## Ni2CuPt in No. 123
MACE-MPA-0 (machine-learned potential) results
frequency of the highest optical mode at Γ in the computed cell: 258.1 cm^-1
alloy formation enthalpy from the Pm-3m parent compounds PtNi3 and PtCu3: 37.57 meV per atom